DFT results

formula, symmetry, case, functional, remark, result
ordered In₀.₅Al₀.₅P, P4̄m2, "bands: hse06, direction: fastest, kelvin: 300, field: 100, length: 50, mass: 0.22", "ensemble Monte Carlo (on r2SCAN's valleys corrected by HSE06, with an input set by hand)", with an input chosen by hand, electron mobility along the field by Monte Carlo 560 cm²/(V s)
Cl3 O3 Sb2, R32, -, r2SCAN+rVV10, -, energy of formation -1.02 eV per atom
Bi1 Ca2 Se7 Y6, Fm3̄m, -, "r2SCAN, from the optical spectrum", -, plasma energy of the free electrons 2.95 eV
Tl2Pb2O3, C2/c, temperature: 300, r2SCAN meta-GGA, -, lattice thermal conductivity in its best direction at 300 K by the Boltzmann equation in r2SCAN 1.32 W/(m K); mean lattice thermal conductivity with one isotope of each element at 300 K by the Boltzmann equation in r2SCAN 0.85 W/(m K); share of the heat-carrying phonons' scattering that is by four-phonon collisions at 300 K by the Boltzmann equation in r2SCAN 13.8 %; free path beyond which half of the heat is carried at 300 K by the Boltzmann equation in r2SCAN 8.2 nm; lattice thermal conductivity along a at 300 K by the Boltzmann equation in r2SCAN 0.82 W/(m K); lattice thermal conductivity along b at 300 K by the Boltzmann equation in r2SCAN 0.56 W/(m K)
Co1 Pt1 (111) surface, Pmma, -, r2SCAN meta-GGA, -, work function 4.99 eV
MnGeO4, Cmmm, -, r2SCAN meta-GGA, -, energy of formation -1.91 eV per atom
AgAuAs2Te2, P21/c, "temperature: 600, bands: hse06, carriers: holes, doping: 19", r2SCAN's bands fitted to HSE06's (with spin-orbit coupling), -, "band gap of the bands used, in HSE06 with spin-orbit coupling 0.82 eV"
Be1 Mg2 Se2 Te1, P3m1, -, r2SCAN+rVV10, -, theoretical least direct gap 2.88 eV
BaAcScZrO6, P1, -, HSE06 hybrid DFT, -, theoretical band gap 5.51 eV
Na1 Pb1 Pd3 Tl4, P6/mmm, -, r2SCAN meta-GGA, -, volume 24.5 Å³ per atom
Bi1 La4 Lu1 O24 V6, C2, temperature: 300, HSE06 hybrid DFT, -, lattice thermal conductivity in its best direction at 300 K by the Boltzmann equation in HSE06 1.79 W/(m K); mean lattice thermal conductivity with one isotope of each element at 300 K by the Boltzmann equation in HSE06 1.49 W/(m K); share of the heat-carrying phonons' scattering that is by four-phonon collisions at 300 K by the Boltzmann equation in HSE06 10.0 %; free path beyond which half of the heat is carried at 300 K by the Boltzmann equation in HSE06 6.2 nm; lattice thermal conductivity along a at 300 K by the Boltzmann equation in HSE06 1.79 W/(m K); lattice thermal conductivity along b at 300 K by the Boltzmann equation in HSE06 1.29 W/(m K)
Co1 O4 V1, I4₁md, -, "Meep, on r2SCAN+U with the gap of HSE06", -, wire-grid extinction ratio at 365 nm 30.3 dB; wire-grid transmittance at 365 nm 64 %